PBEsol run on LaPd2Ga3 [P6/mmm] finished: shear elastic modulus = 52 GPa, modulus of elasticity in tension = 136 GPa
r2SCAN run on Mg2Co3Si [R-3m] finished: formation energy from the elements = -0.20 eV per atom
r²SCAN+rVV10 run on MgCd2Te3(130) surface [Imm2] finished: surface energy σ = 0.49 J/m2
r²SCAN+rVV10 run on AuNb2Se6 [C2/m] finished: formation energy from the elements = -0.69 eV per atom
r2SCAN run on ZnSb2O4 [P42/mbc] finished: static dielectric constant ε0 = 10.8
GW (G₀W₀@r²SCAN) run on sinoite (disilicon dinitride oxide) finished: calculated energy band gap = 7.60 eV
r2SCAN run on Pt7Ga [Fm-3m] finished: formation energy from the elements = -0.23 eV per atom
r²SCAN+U run on BaCu4TiO(PO4)4 [P42_12] finished: compression modulus = 81 GPa
r²SCAN+rVV10 run on SrBi2O6 [P-31m] finished: phonon thermal conductivity κph in the direction where it is highest, from the Boltzmann equation with r2SCAN at 300 K = 7.62 W/(m K)
r²SCAN+U run on CuMgV2O7 [Cc] finished: largest site-resolved magnetic moment = 0.67 μB, net magnetization = 0.00 T, ferromagnetic stabilization energy relative to the lowest competing magnetic order = -5 meV per magnetic atom
LDA run on La2N [R-3m] finished: average volume per atom = 24.6 Å³ per atom
r2SCAN run on La2NiP [Cmcm] finished: formation energy from the elements = -1.00 eV per atom